First-principles data

Calculations on the reaction Ru(acac)3* → Ru(acac)2* + acac* on Ru(10-15) precovered with 10.6 B per nm² (1.69 nm² cell, acac: acetylacetonate) with rev-vdW-DF2 (remark: the surface itself rearranges; the search may have missed a lower arrangement of the layer; DFT didn't follow the whole path) yield a d(Ru–O) at the transition state for the bond being cleaved of 2.12 Å, a modulus of the imaginary harmonic frequency of the transition structure on a rigid slab of 55 cm^-1, a Bader charge on the adsorbate in the transition state (net) of -0.52 e and a zero-point energy correction to the forward activation energy of -0.05 eV.